crystal & space group & system & method & remark & result \\
\hline
6R-tantalum(IV) selenide & - & Sn$_{\mathrm{Ta}}$ (site 2 of 2), on 1 of 8 sublattice sites & DFT (r2SCAN) & doubtful: it includes the strain energy of another functional's geometry & substitution energy E$_{sub}$ 3.3 eV \\
Ca2 Ni3 O8(110) & #12 & 5.0 Å thick film & DFT (LDA) & - & electron affinity 5.1 eV \\
TiCl2 & - & sheet & r2SCAN+D3(BJ) & - & VBM depth below vacuum 4.4 eV \\
Sn3 Ti5 & #193 & - & hybrid DFT (HSE06) & - & electronic DOS in a window of about ±0.4 eV centered on the Fermi energy 0.507 states/eV per atom \\
B1 P1 Ta4 & #97 & - & revTPSS & - & electronic DOS in a window of about ±0.4 eV centered on the Fermi energy 0.468 states/eV per atom \\
B2 Ba2 Ca1 Pt7 & #12 & neutral Pt$_{\mathrm{i}}$, 36-atom supercell, referenced to the pure elements & PET-MAD-S 1.6 (machine-learned potential) & - & formation energy E$_{f}$ 3.5 eV \\
Na2TlPS4 & I-42m & (100) surface, 14.1 Å film & DFT (LDA) & - & electron affinity 3.6 eV \\
As1 Ca1 Cu1(10$\bar{1}$0) & #189 & 5.8 Å thick film & DFT (r2SCAN) & - & mean nearest-neighbor separation 2.639 Å; z$_{max}$ − z$_{min}$ of the slab's atomic positions 4.988 Å; shortest nearest-neighbor distance 2.428 Å \\